Calculated properties

According to HSE06 on r²SCAN geometries, an In atom (neighbours O at 2.05, 2.10, 2.21, 2.24, 2.25 and 2.50 Å; nearest metal Ga at 3.08 Å; 5.94 Å from the defect) at an O vacancy with one H 2.5 Å away (charge 0; as H on metal; the missing O was bonded to 1 In, 1 Ga and 1 Zn; the metals nearest to the vacant site are In at 2.0 Å, Zn at 2.2 Å, In at 2.6 Å, Ga at 3.1 Å and Zn at 3.1 Å) in amorphous InGaZnO4 of low density (5.24 g/cm³) (remark: not checked against measurements; a learned potential made the glass; this method's Ga and In couplings were 30 to 70% too small in two measured radicals; the isotropic part lacks core polarization; this form is never the stable one in HSE06) has a Fermi contact term for ¹¹⁵In of 31.9 MHz, a ¹¹⁵In hyperfine interaction along the principal axis of weakest coupling of 31.2 MHz, a principal hyperfine parameter A_ii of ¹¹⁵In (second largest in magnitude) of 31.4 MHz and a ¹¹⁵In hyperfine coupling tensor principal component (largest in magnitude) of 33.2 MHz.